Simulation summary

Formula	Symmetry	Case	experiment	Functional	Remark	Calculated band gap [eV]
MgAl0.5V1.5O4	I41/a, No. 88	substitutionally disordered alloy	-	HSE06	-	2.9
NaMn3Cl8	C2/m	-	-	r2SCAN+U+rVV10	-	0.0
AgAl0.65In0.35Te2	I-42d, No. 122	substitutionally disordered alloy	-	HSE06	-	1.6
GaAs0.891P0.109	F-43m, No. 216	substitutionally disordered alloy	-	HSE06	-	1.5
Sr0.875Ca0.125SiO3	P-1, No. 2	substitutionally disordered alloy	-	HSE06	-	6.2
Mg3MoN4	Pmn21	-	-	r2SCAN	-	3.5
Mn0.524Mg1.476Si	Fm-3m, No. 225	substitutionally disordered alloy	-	HSE06	-	0.3
Ba2Sn0.889Zr0.111O4	I4/mmm, No. 139	substitutionally disordered alloy	-	HSE06	-	4.5
spinel Ni2GeO4	-	-	-	r2SCAN+U	-	2.8
AgGa0.625In0.375Se2	I-42d, No. 122	substitutionally disordered alloy	-	HSE06	-	1.2
ZnV1.5Cr0.5O4	I41/a	random alloy	-	HSE06	-	2.8
Cu2HgSnTe2.5S1.5	I-42m, No. 121	substitutionally disordered alloy	-	HSE06	-	0.4
La2Cu0.75Pd0.25O4	I4/mmm, No. 139	substitutionally disordered alloy	-	HSE06	-	2.2
YV0.875Ti0.125O3	Pnma, No. 62	substitutionally disordered alloy	-	HSE06	-	1.1
SbBiSe3	Pnma	random alloy	-	HSE06	-	1.5
LaCo0.25V0.75O3	P21/c, No. 14	substitutionally disordered alloy	-	HSE06	-	1.9
BN0.077As0.923	F-43m, No. 216	substitutionally disordered alloy	-	HSE06	-	1.5
ordered Mg0.8Zn0.2Cu	P4/mmm, No. 123	-	-	r2SCAN	-	0.0
Zn2Sn2AsP3	C2	-	-	r2SCAN	-	1.0
PdSbTe3	C2/m, No. 12	-	-	r2SCAN+rVV10	-	0.0
low-temperature V3O5	-	-	optical gap = 0.62 eV (monoclinic, low-temperature, below the 430 K transition, optical data)	r2SCAN+U	-	0.6
Sr2Mg0.75Ca0.25WO6	I4/m, No. 87	substitutionally disordered alloy	-	HSE06	The cell didn't keep the structure that is given, since the atoms of one kind of site moved 0.30 Å together, so its values are those of a distorted form	4.5
CaNi2O5	Pmmn, No. 59	-	-	r2SCAN	-	0.3
Pb0.938Cr0.062S	Fm-3m	random alloy	-	HSE06	-	0.7